Computed values

compound & symmetry & functional & result \\
\hline
RuFeCTe & Pmn21 & PBE+D3(BJ) & ΔEf 0.3 eV/atom \\
HfZrRu2 & Fm-3m & PET-OMat-S (machine-learned potential) & mean atomic volume 17 Å3/atom \\